trigonal sodium lithium zinc selenide NaLiZnSe₂ in P3m1; TASK; mean electron effective mass 0.22 m_e
trigonal rubidium mercury thallium chloride RbHgTlCl₆ in P312; TASK; mean electron effective mass 1.88 m_e
cubic K₃AsS₄ in I4̄3m, on the lattice of Rb3AsS4; HSE06; mean electron effective mass 0.47 m_e
h-BN in P63/mmc; r2SCAN+rVV10; mean electron effective mass 0.54 m_e
rhombohedral ordered Ga₀.₃₇₅Al₀.₆₂₅P₀.₈₇₅As₀.₁₂₅ in R3m; PBEsol; mean electron effective mass 0.35 m_e
AlGaTe2 in Cm; HSE06+D3 (remark: doubtful); mean electron effective mass 0.28 m_e
tetragonal K₅AgO₂Se in P4/mmm, -1% uniaxial strain along [001]; PBEsol; mean electron effective mass 0.55 m_e
tetragonal magnesium tantalum oxide MgTa₂O₆ in P4₂/mnm, -3% biaxial strain in the (001) plane; r²SCAN; mean electron effective mass 1.38 m_e
PbCd2ZnSe4 in P1; r²SCAN (remark: doubtful); mean electron effective mass 0.30 m_e
hexagonal ordered Ge₀.₇₅Si₀.₂₅C in P6̄m2; HLE16; mean electron effective mass 0.54 m_e
triclinic C₈H₉NOS in P1̄, at 4.5 GPa; HSE06+D3 (remark: doubtful); mean electron effective mass 2.54 m_e
AlO in P41212, on the lattice of GaO; LDA; mean electron effective mass 1.13 m_e
Mg2SnO4 in C2/m, +1.5% uniaxial strain along [100]; LDA; mean electron effective mass 0.29 m_e
trigonal SrTaSbO₆ in P312; BLYP; mean electron effective mass 0.57 m_e
trigonal ordered Hg₀.₂₅Zn₀.₇₅S in P3m1, -2% biaxial strain in the (0001) plane; HSE06; mean electron effective mass 0.19 m_e
monoclinic ordered Cs₀.₅Rb₀.₅NaCdO₂ in C2, +2.4% biaxial strain in the (001) plane; PBEsol; mean electron effective mass 0.30 m_e
tetragonal WOBr₄ in I4, -2.25% biaxial strain in the (001) plane; r2SCAN+rVV10; mean electron effective mass 0.95 m_e
triclinic C₇H₆FN₃O₄S₂ in P1, +2.4% biaxial strain in the (001) plane, other dimensions held; rVV10 (remark: doubtful); mean electron effective mass 7.32 m_e
Rb2LiAsF6 in Fm-3m; PBEsol (remark: doubtful); mean electron effective mass 1.43 m_e
orthorhombic C₁₄H₈N₂Se₃ in Pca2₁, at 2 GPa; HSE06+D3; mean electron effective mass 2.48 m_e
monoclinic Al₇P₆Sb in Cm; r²SCAN (remark: doubtful); mean electron effective mass 0.33 m_e
trigonal SiC in P3m1, -1% uniaxial strain along [1-100]; LDA; mean electron effective mass 0.35 m_e; vs experiment: unstrained SiC (phase not stated): electron mass 0.6 m_e
tetragonal silver zinc niobium oxide AgZnNbO₄ in I4̄, -0.75% biaxial strain in the (001) plane; PBEsol; mean electron effective mass 0.61 m_e
monoclinic K₆GaBAs₄ in C2; vdW-DF-C09; mean electron effective mass 0.33 m_e